formula; case; theory; remark; result
Ti(CH3)(NH)Cl3* dissociation into Ti(NH)Cl3* and CH3* on the N/Ti-terminated TiN(100) surface; -; optB88-vdW//rev-vdW-DF2; this method puts whole depositions too far uphill; reaction energy with each species adsorbed separately -0.52 eV
reaction Sc(MeCp)* → Sc(cyclo[C(CH2)CHCHCHCH])* + H* on Al/Sc-terminated Al3Sc(111); -; optB88-vdW//rev-vdW-DF2; this method puts whole depositions too far uphill; reaction energy with each species adsorbed separately 0.23 eV
the reaction Ir(EtCp)* + H* → Ir* + EtCpH* on Ir(111); EtCpH: 1-ethylcyclopentadiene; optB88-vdW//rev-vdW-DF2; this method puts whole depositions too far uphill; reaction energy with each species adsorbed separately 1.10 eV
the reaction cyclo[CH2CH2CH2CH2CH]* → cyclo[CH2CH2CH2CHCH]* + H* on Ni/Si-terminated NiSi(111); -; rev-vdW-DF2; not checked against measurements; reaction energy with each species adsorbed separately -0.24 eV
dissociation of adsorbed CH4 into adsorbed CH3 and an adsorbed H atom on Ni-terminated δ-Ni2Si(100) (axes b < a < c); -; r2SCAN+rVV10//rev-vdW-DF2; not checked against measurements; reaction energy with each species adsorbed separately 0.22 eV
bare copper(111); "reaction RuO4 → RuO4* (between the inhibitors) at a full inhibitor layer of butylphosphonic acid (bound by BuPO3H2 → PC4H10O3* + ½ H2; 5.4 per nm²), less one molecule per cell,, A = 1.48 nm² per cell"; optB88-vdW//r2SCAN+rVV10; "not checked against measurements; the inhibitors move aside, over an unknown barrier; the reference layer relaxed to a lower form"; reaction energy to the adsorbed products, relative to the separated reactants -1.14 eV
hybrid organosilica glass (SiCOH) with CH2 substituted for one in four bridging oxygens (simulation cell Si32C16O48H32); reaction Si-O + H2O → Si-OH + H-O of one molecule with one Si-O bond, one bond selected for low E_product, r = 1.62 Å, θ(Si–O–Si) = 162°, nearest neighbors of attacked Si: 4 O, of leaving O: 2 Si; r2SCAN on r2SCAN+rVV10 geometries; "the same calculation in r2SCAN+rVV10 missed its lab check on reaction energies; the glass is a bond-switching model"; product-state energy with the free molecule plus empty glass as the zero of energy (negative = more stable) -0.26 eV
surface reaction NH3(ads) + Cl(ads) → NH2(ads) + HCl(ads) on Al/Co-terminated CoAl(110); -; r2SCAN+rVV10//rev-vdW-DF2; "not checked against measurements; the slab's lower magnetic state isn't used"; reaction energy with each species adsorbed separately 1.86 eV